rocksalt-structured GaN with 4.17% of its cation sites taken by Mg and 2.08% by Nb, σ = 0, single SQS configuration, Ga45Mg2NbN48 | DFT-PBEsol (remark: the same calculation in r2SCAN+rVV10 missed its lab check) | energy relative to the wurtzite phase: 761.7 meV per formula unit
a-GaZnO (Ga:Zn = 2:1), O atom (bonded to 3 Ga at 1.88 to 1.92 Å), non-defective cell, melt-quench realization 2 | DFT (r2SCAN) (remark: such values missed their lab check; a learned potential made the glass) | ¹⁷O QCC (C_Q): 6.18 MHz | asymmetry parameter η of the electric field gradient tensor: 0.41
gas-phase dissociative electron attachment e⁻ + AlMe2(NH2) → AlMe(NH2) + CH3⁻ | PBE0-D3(BJ)//ωB97X-D3(BJ) (remark: not checked against measurements) | 0 K thermochemical threshold energy: 3.50 eV
wurtzite GaN, Ga-site Ni | r2SCAN with HSE06 band edges (remark: a further charge may be stable; this method missed its lab check) | upper limit of the stable charge-state range: 0.00 e | lowest stable charge state q: -1 e
*CH2CH(C)O → *CHCH(C)O + *H over Mo(111) | optB88-vdW//rev-vdW-DF2 (remark: not checked against measurements) | surface reaction energy ΔE, each adsorbate in its own cell: -0.38 eV
amorphous-Al2O3/β-Ga2O3(-201) stack, Al atom (bonded to 5 O at 1.86 to 1.96 Å; 2.5 Å into the amorphous Al2O3 from the interface) in a stack | PBEsol ΔSCF on HSE06 geometries (remark: atoms' shifts narrowly missed their lab check; one small model of the interface; the glass has partly ordered; the frozen core made Al's shifts 12% off in test molecules) | Al 2p chemical shift from the average binding energy in the bulk-like region of the amorphous Al2O3: 0.43 eV | initial-state shift ΔEB of the Al 2p level relative to its mean in the interior of the amorphous Al2O3: 0.49 eV | final-state contribution to the Al 2p core-level shift relative to the mean line inside the amorphous Al2O3: -0.06 eV
zinc-blende Si0.5Ge0.5 in F-43m, no. 216, Si-site Mn, ordered-alloy cell, N↑ − N↓ equivalent to 4 μB with defect charge -1 and 5 μB with defect charge -2 | DD-r2SCAN | mass-weighted displacement ΔQ between charge states -1 and -2: 1.86 amu^½ Å | maximum atomic displacement between charge states -1 and -2: 0.07 Å
4H-SiC, Si-site Au, Si(h) site, total magnetization 1 μ_B (q = -2) and 0 μ_B (q = -3) | hybrid DFT (HSE06) (remark: such energies were too low in their lab check) | vertical emission energy for radiative capture of an electron by the defect in charge state -2: 0.22 eV | E_abs for electron photoemission to the conduction band from q = -3 (vertical): 0.73 eV | vertical emission energy for radiative capture of a hole by the defect in charge state -3: 2.41 eV | vertical photoionisation energy for hole release from charge state -2: 2.92 eV
rock salt Al0.83Sc0.17N with Lu on 2.08% of the cation sites, stress-free, one quasi-random Al39Sc8LuN48 cell | r2SCAN+rVV10 | CN_eff(N): 5.8 | mean bond distance of N to its bonded neighbours: 2.064 Å
formation of Hacac* and Ru(acac)* from Ru(acac)2* and H* on Ru(0001), Hacac: acetylacetone (enol), acac: acetylacetonate | rev-vdW-DF2 (remark: this method puts whole depositions too far uphill) | surface reaction energy ΔE, each adsorbate in its own cell: 0.80 eV
an extra Au atom in amorphous As2Se3, mean over cells' lowest sites | DD-PBE0 on r2SCAN geometries (remark: not checked against measurements; a learned potential made the glass; the guest binds to a flaw of the glass in some cells; a charge between them is left out, as it didn't stay on the guest) | transition level (3+/+) above Ev: 0.15 eV
Hf(NEt2)4 adsorbed on bare TiN(100), 0.56 intact molecules per nm² | vdW-DF2 (remark: the same calculation in r2SCAN+rVV10 missed its lab check) | adsorption energy (negative if bound): -0.92 eV
amorphous phase of In-Ga-Zn-O with 1:1:2 cation stoichiometry, H atom (neighbours Ga at 1.63 Å (which has 3 O), Zn at 1.90 Å (3 O); nearest O at 2.79 and 2.88 Å; H at 2.27 Å) at an O vacancy holding two H (charge +1; as two H on metals; the missing O was bonded to 1 Ga and 2 Zn; nearest metals Ga at 1.9 Å, Zn at 2.0 Å, Zn at 2.2 Å, Zn at 3.2 Å and Ga at 3.3 Å) | HSE06 on r2SCAN geometries (remark: a learned potential made the glass; the structure isn't a minimum in HSE06; this form is never the stable one in HSE06) | spin-up minus spin-down s-electron count in the atomic PAW sphere: 0.022 electrons
hydroxyl-covered α-Al2O3(0001) surface bearing 15.3 bridging OH groups nm⁻², reaction O-H* + SiH(NMe2)3 → O-SiH(NMe2)2* + HNMe2 (first ligand exchange), 1.37 nm² simulation cell | r2SCAN+rVV10 (remark: a more strongly bound state lies off this path) | difference in zero-point energy between the transition state and the adsorbed state: 0.02 eV | zero-point energy correction to the adsorption energy before reaction: 0.03 eV
zinc-blende GaP in F-43m, no. 216, Ga-site In, N_defect = 1E+20 cm-3, zero defect charge | PBEsol (partly with r2SCAN force constants) + T-matrix and Boltzmann transport (remark: the same calculation in r2SCAN missed its lab check) | lattice contribution to thermal conductivity at room temperature including boundary scattering with Lb = 20 nm: 6.86 W m-1 K-1 | lattice contribution to thermal conductivity at room temperature including boundary scattering with Lb = 100 nm: 15.1 W m-1 K-1 | lattice contribution to thermal conductivity at room temperature including boundary scattering with Lb = 1000 nm: 29.5 W m-1 K-1
a free-standing (100) film of 6 cation layers cut from rutile (P42/mnm) SnO2, 2×1 cell, with 2 HCl taken up on each face per 30 Å² cell | LDA on r2SCAN+rVV10 geometries (remark: not checked against measurements; sensitive to the arrangement of H) | abs. face-to-face vacuum-level offset: 0.00 eV
an isolated pair of neutral He and Ba atoms, lowest electronic state found, head-on collision, by centre-of-mass energy | scalar-relativistic r2SCAN (remark: not checked against measurements) | internuclear separation at closest approach for E = 1 eV: 2.068 Å | internuclear separation at closest approach for E = 3 eV: 1.720 Å | internuclear separation at closest approach for E = 10 eV: 1.356 Å | internuclear separation at closest approach for E = 30 eV: 1.021 Å | internuclear separation at closest approach for E = 100 eV: 0.717 Å | internuclear separation at closest approach for E = 300 eV: 0.4878 Å
melt-quenched amorphous InGaZnO4 (quench rate 270 K/ps), O atom (of a hydroxyl; neighbours In at 2.22 Å (which has 6 O), In at 2.24 Å (3 O), Zn at 2.24 Å (5 O); H at 0.967 Å; 0.97 Å from the defect) at interstitial H (charge -1; as a hydroxyl; nearest metals Zn at 2.5 Å, In at 2.5 Å, In at 2.7 Å, Zn at 2.7 Å and Zn at 2.8 Å) | r2SCAN ΔSCF (remark: a learned potential made the glass; the structure isn't a minimum in HSE06; it may ionize in a larger cell; metals trap two of the electrons, and in HSE06 such forms are almost never as stable as charge +1; includes a lasting rearrangement of the glass; without the cell's charged background, about 0.2 eV higher per unit of positive charge) | O 1s core-level shift (CLS) from the mean O binding energy in the pristine film: 1.06 eV
Al/Sc-terminated Al3Sc(111) with one Al atom 4.9 Å below the surface replaced by As | r2SCAN+rVV10 on rescaled rev-vdW-DF2 geometries (remark: the same calculation in rev-vdW-DF2 missed its lab check on pure metals) | E_subst for As replacing Al, with μ(As) = E(AsH3, gas) − (3/2)E(H2, gas) and μ(Al) = E(solid Al) per atom: -0.66 eV
gaseous AlH2I, name: dihydridoiodoaluminium | ωB97M-V//ωB97X-D3(BJ) | VIE: 9.80 eV | IE_ad: 9.43 eV
ZrO2 with the monoclinic P21/c structure and dual cation substitution by Sc (3.12%) and Ta (3.12%), σ = 0, single SQS configuration, Zr30ScTaO64 | hybrid DFT (HSE06) | direction-averaged clamped-strain static permittivity: 19.4 | lowest principal clamped static permittivity ε^S: 16.3 | intermediate principal low-frequency dielectric constant at constant strain, ionic plus electronic: 20.1 | largest principal static dielectric constant at fixed strain: 21.8
gas-phase dissociative electron attachment e⁻ + InMe2(StBu) → InMe(StBu)⁻ + CH3 | r2SCAN-D4//ωB97X-D3(BJ) (remark: not checked against measurements) | 0 K thermochemical threshold energy: 0.58 eV
H interstitial at the coincidence-site interface between Si-terminated CoSi2(111) and N-terminated WC-type TaN(0001), solute coverage 1 atom per 0.86 nm², 7:12 coincidence cell, 10.9° rotation, TaN strained -2.2% and -2.2% | DFT (r2SCAN) (remark: not checked against measurements; an idealized interface, with no sites tried inside the TaN; a lower structure may exist; the clean interface may be only metastable; the conductor would break within itself first; the fracture surfaces are metastable) | EFS^seg, bulk CoSi2 interstitial site to TaN fracture surface (negative if bound): -2.21 eV
gas-phase dissociative ionization e⁻ + La(iPrCp)2 → La(iPrCp) + iPrCp⁺ (rearranged) + 2 e⁻ | r2SCAN-D4//ωB97X-D3(BJ) (remark: not checked against measurements; a ground state's spin is unsure) | 0 K thermochemical threshold energy: 11.06 eV
isolated neutral Cl–Ca atom pair, lowest state found, classical two-body scattering using the repulsive portion of V(R), COM collision energy | scalar-relativistic MP2 (remark: not checked against measurements; less sure, as one determinant describes the pair poorly) | cross section for momentum transfer at an energy of 1000 eV: 0.901 Å² | cross section for momentum transfer at an energy of 3000 eV: 0.391 Å²
gas-phase ion-pair formation e⁻ + GaMe2(CH2tBu) → GaMe2⁻ + CH2tBu⁺ (rearranged) + e⁻ | r2SCAN-D4//ωB97X-D3(BJ) (remark: not checked against measurements) | 0 K thermochemical threshold energy: 8.44 eV
zinc-blende InAs in F-43m, no. 216, In-site Sr | hybrid DFT (HSE06) (remark: unreliable, as a larger cell changes the relaxation energy greatly; this method missed its lab check on levels) | mean phonon energy of the q → q + 1 hole-capture transition with q = -1: 11 meV
YCoC2 in Amm2, no. 38, crystal structure from r²SCAN, cell edges a, b, c in order of increasing length | LAK + Boltzmann transport with a constant mean free path (remark: the same calculation in r2SCAN missed its lab check; the mean Hall coefficient's sign depends on the scattering that is assumed) | ordinary Hall effect (OHE) coefficient in a weak a-axis magnetic field at 295 K (negative for electrons): 7.44 ×10⁻¹⁰ m³/C | 295 K ordinary Hall coeff. (low field, B along b, − for electrons, + for holes): 0.739 ×10⁻¹⁰ m³/C | 295 K low-field ordinary Hall coefficient (B along c, electrons negative, holes positive): -11.3 ×10⁻¹⁰ m³/C | orientation-averaged normal Hall coefficient at 295 K (low field, negative for n-type conduction): -1.04 ×10⁻¹⁰ m³/C
a-Al2O3/a-InGaZnO4 stack, Si on Ga's site with added H (charge +2; 2.2 Å into the amorphous InGaZnO4 from the interface; nearest its centre are O at 1.1 Å, Zn at 1.9 Å and O at 1.9 Å) in a stack | PBEsol on HSE06 geometries (remark: atoms' shifts narrowly missed their lab check; one small model of the interface; includes a wider rearrangement of the stack) | defect-induced Ga 2p core-level binding-energy shift without final-state effects, for an individual atom 3.2 Å from the defect centre: 0.25 eV | defect-induced O 1s core-level binding-energy shift without final-state effects, for an individual atom 3.3 Å from the defect centre: 0.35 eV | initial-state ΔBE(O 1s) due to the defect (avg. of 2 atoms, 3.4 Å from defect center): 0.21 eV | defect-induced O 1s core-level binding-energy shift without final-state effects, for an individual atom 3.6 Å from the defect centre: 0.11 eV | defect-induced In 3d core-level binding-energy shift without final-state effects, for an individual atom 3.6 Å from the defect centre: 0.06 eV | defect-induced O 1s core-level binding-energy shift without final-state effects, for an individual atom 3.8 Å from the defect centre: 0.62 eV
gas-phase dissociative ionization e⁻ + HfCp(OMe)3 → Hf(OMe)3 + Cp⁺ + 2 e⁻ | ωB97M-V//ωB97X-D3(BJ) (remark: not checked against measurements) | 0 K thermochemical threshold energy: 12.54 eV
bare Cu(111) surface, reaction C2H5O* + H2O → EtOH + OH* at a full inhibitor layer of ethanol (bound by EtOH → C2H5O* + ½ H2; 4.7 per nm²), 1.48 nm² periodic slab model | r2SCAN+rVV10 (remark: this method missed its lab check on layers' densities and losses; includes a rearrangement of the surface) | ΔE‡ (from the adsorbed state): 0.37 eV
amorphous HfO2 with 6.7 OH per nm², reaction [C6H6N]* + HfCp(NMe2)3 → NMe2* + [C6H6N]Hf(C5H5)(NMe2)2 (HfCp(NMe2)3 = (cyclopentadienyl)tris(dimethylamido)hafnium) at a full inhibitor layer of aniline (bound by aniline + OH* → C6H6N* + H2O; 4.2 per nm²), 1.19 nm² cell, gas at 10 Pa | transition-state theory on r2SCAN+rVV10 (remark: not checked against measurements; from a constrained structure, not a true saddle; one patch of a glass that a learned potential made; the final products' energy is unknown; with estimated vibrations) | lg(r_net / s⁻¹) per site, competing pathways excluded, T = 150 °C: -40.6 | lg(r_net / s⁻¹) per site, competing pathways excluded, T = 250 °C: -34.2 | lg(r_net / s⁻¹) per site, competing pathways excluded, T = 350 °C: -29.9